{"compound": "Ba6Ga4O15Pr2", "space_group": "Cmc2_1, orthorhombic", "system": "no spin", "method": "DFT (r2SCAN)", "bulk elastic modulus [GPa]": 94}
{"compound": "CsBa2I5", "space_group": "P21/c", "method": "r²SCAN+rVV10", "volumetric mass density [g/cm³]": 4.80, "energy above the lowest-energy combination of other phases [meV atom⁻¹]": -18, "cohesive energy E_c [eV atom⁻¹]": 3.58, "experiment": "density 4.8 g/cm³"}